Simulation summary

At the DFT-r2SCAN level, the Mg-Rh-Ag compound Mg₆Rh₂Ag [P3̄m1, trigonal] shows a mean Bader charge (Mg) of 1.48 e, a mean Bader charge (Rh) of -3.66 e and a mean Bader charge (Ag) of -1.54 e.
At the DFT-r2SCAN level, MgBa₄Si₂N₆ [Fddd, orthorhombic] shows a mean Bader charge (Ba) of 1.41 e, a mean Bader charge (Mg) of 1.66 e, a mean Bader charge (Si) of 3.07 e and a mean Bader charge (N) of -2.24 e.